First-principles data

crystal	system	method	remark	net areal density of Ru atoms added per cycle at 200 °C [atoms/nm²]	net areal density of Ru atoms added per cycle at 300 °C [atoms/nm²]
ruthenium thermal ALD on the Ru(0001) surface by alternating RuOF4 and CO pulses	doses: 10 Pa for 2 s then 100 Pa for 10 s, with 5 s purges	a mean-field microkinetic model on rev-vdW-DF2 (worse than guessing on published processes)	this model missed its lab check; no growth of Ru; that may be false, as this functional puts deposition too far uphill	0.00	0.021